Computed values

PET-OMat-S (machine-learned potential) gives Al$_2$Co$_4$SiGe$_3$ in Cm a v$_t$ (polycrystal) of 3.251 km s⁻¹ and a θ$_D$^el of 455.1 K.

MACE-MPA-0 (machine-learned potential) gives Al$_2$In$_4$B$_2$Sb$_5$As$_3$ in Imm2 a v$_t$ (polycrystal) of 1.828 km s⁻¹ and a θ$_D$^el of 202.9 K.

PET-MAD-S 1.6 (machine-learned potential) predicts that Mg3Zn2CdSe3Te3 in Cm has a v$_t$ (polycrystal) of 2.011 km s⁻¹ and a θ$_D$^el of 219.4 K.

DFT (PBEsol) predicts that SrS6 in C2/c has a v$_t$ (polycrystal) of 1.881 km s⁻¹ and a θ$_D$^el of 213.1 K.

DFT (PBEsol) predicts that V$_2$TiBaO$_8$ in C2/m has a v$_t$ (polycrystal) of 2.763 km s⁻¹ and a θ$_D$^el of 369.5 K.

DFT (PBEsol) gives ZnHg$_2$Cd$_2$S$_5$ in Cm a v$_t$ (polycrystal) of 1.795 km s⁻¹ and a θ$_D$^el of 209.5 K.

MACE-MPA-0 (machine-learned potential) gives Ba$_4$SiGeO$_8$ in Pm a v$_t$ (polycrystal) of 1.685 km s⁻¹ and a θ$_D$^el of 210.1 K.

DFT (PBEsol) predicts that Ga4AlP3As2 in R3m has a v$_t$ (polycrystal) of 3.323 km s⁻¹ and a θ$_D$^el of 397.1 K.

SevenNet-l3i5 (machine-learned potential) gives Pd$_2$CoFe$_2$Ni$_2$ in Pm a v$_t$ (polycrystal) of 2.433 km s⁻¹ and a θ$_D$^el of 352.6 K.

SevenNet-0 (machine-learned potential) predicts that Ti$_3$HfMg$_2$O$_{10}$ in Cm has a v$_t$ (polycrystal) of 3.685 km s⁻¹ and a θ$_D$^el of 534.5 K.

PET-OMat-S+D3(BJ) (machine-learned potential) gives Ca3 Ge1 Si1 Sr1 in Pm a v$_t$ (polycrystal) of 2.746 km s⁻¹ and a θ$_D$^el of 298.6 K.

PET-OMat-S (machine-learned potential) predicts that RhCoV$_3$Nb$_3$ in R3 has a v$_t$ (polycrystal) of 3.169 km s⁻¹ and a θ$_D$^el of 427.8 K.